DFT results

YZr2Al2 (space group No. 127) by r2SCAN → permittivity at 633 nm (ε1) 1.8, permittivity at 633 nm (ε2) 12
La3Ag4Zn4 (space group Immm) by r2SCAN → permittivity at 633 nm (ε1) -9.9, permittivity at 633 nm (ε2) 12
gamma-Ce3Al by r2SCAN → permittivity at 633 nm (ε1) -5.0, permittivity at 633 nm (ε2) 28
Sc6IrIn5 (space group No. 71) by r2SCAN → permittivity at 633 nm (ε1) 4.1, permittivity at 633 nm (ε2) 18
Pd2Ag6Au (space group P42/mnm) by r2SCAN → permittivity at 633 nm (ε1) -7.7, permittivity at 633 nm (ε2) 10
Cu5P (space group Cmmm) by r2SCAN → permittivity at 633 nm (ε1) -5.7, permittivity at 633 nm (ε2) 13
Sc6Rh5 (space group No. 71) by r2SCAN → permittivity at 633 nm (ε1) -3.4, permittivity at 633 nm (ε2) 10
HfTaTe4 (space group No. 12) by r2SCAN+rVV10 → permittivity at 633 nm (ε1) 2.9, permittivity at 633 nm (ε2) 6.3
YbAu2In4 (space group No. 11) by r2SCAN → permittivity at 633 nm (ε1) -7.6, permittivity at 633 nm (ε2) 30
Ag4InGa3 (space group No. 44) by r2SCAN → permittivity at 633 nm (ε1) -23, permittivity at 633 nm (ε2) 22
SrRhAl5 (space group No. 123) by r2SCAN → permittivity at 633 nm (ε1) -0.68, permittivity at 633 nm (ε2) 24
MnPtSb (space group F-43m) by r2SCAN → permittivity at 633 nm (ε1) 6.1, permittivity at 633 nm (ε2) 4.8
Li2FeRh3O8 (space group No. 166) by r2SCAN+U → permittivity at 633 nm (ε1) 6.3, permittivity at 633 nm (ε2) 0.50
Zr2NiPd (space group No. 38) by r2SCAN → permittivity at 633 nm (ε1) 0.17, permittivity at 633 nm (ε2) 19
Nb3Te (space group No. 223) by r2SCAN → permittivity at 633 nm (ε1) 7.8, permittivity at 633 nm (ε2) 43
La2Cu3InGa4 (space group No. 115) by r2SCAN → permittivity at 633 nm (ε1) -2.3, permittivity at 633 nm (ε2) 19